Simulation summary

Crystal  System  Theory  Remark  Result
ZrO₂ (010) surface (monoclinic, bulk space group P21/c)  bare, lowest termination found  r2SCAN+rVV10  not checked against measurements  surface energy 1.62 J/m²
(210) surface of antipolar orthorhombic (Pbca) HfO2  long axis a, with water at a chemical potential of -1.0 eV from a free molecule's energy at 0 K, lowest termination found  r2SCAN+rVV10  not checked against measurements  surface energy 2.06 J/m²; water coverage 0 H2O per nm²
(010)-oriented surface of orthorhombic Pca21 Hf₀.₅Zr₀.₅O₂  polar axis c, bare, lowest termination found  r2SCAN+rVV10  not checked against measurements  surface energy 2.04 J/m²
(0001) surface of α (corundum, R-3c) Al2O3  with water at a chemical potential of -1.5 eV from a free molecule's energy at 0 K, lowest termination found  r2SCAN+rVV10  this method missed its lab check  surface energy 1.93 J/m²